Computed values

Task: estimate the PW91 result for TaAlN$_2$ (P$\bar{3}$m1, #164) (remark: doubtful: it includes the strain energy of another functional's geometry).
Answer: enthalpy of formation -1.17 eV atom⁻¹

Experiment gives Ge3N4 (phase not stated) a formation enthalpy of -15.7 kcal/mol (298 K).
Task: estimate the PBEsol result for phenacite-type germanium(IV) nitride (remark: doubtful: it includes the strain energy of another functional's geometry).
Answer: enthalpy of formation -0.19 eV atom⁻¹

Q: What does PET-MAD-S 1.6 (machine-learned potential) give for Sn2S2SeTe (P3m1) (remark: doubtful: it includes the strain energy of another functional's geometry)?
A: The enthalpy of formation is -0.06 eV atom⁻¹.

Q: What does PET-MAD-S 1.6 (machine-learned potential) give for Ga$_2$AlPAs$_2$ (P3m1, #156)?
A: The enthalpy of formation is -0.53 eV atom⁻¹.

Task: estimate the PBE result for MgVPI (P4/mmm, #123).
Answer: enthalpy of formation -0.07 eV atom⁻¹

Q: What does optB88-vdW give for Sn3SeTe2 (C2/m) (remark: doubtful: it includes the strain energy of another functional's geometry)?
A: The enthalpy of formation is -0.35 eV atom⁻¹.

Task: estimate the r²SCAN result for Ba$_4$HfZrPb$_2$O$_{12}$ (P4/mmm, #123) (remark: doubtful: it includes the strain energy of another functional's geometry).
Answer: enthalpy of formation -2.76 eV atom⁻¹

Q: What does PBE+D3(BJ) give for NbMo3Se8 (Pm)?
A: The enthalpy of formation is -0.61 eV atom⁻¹.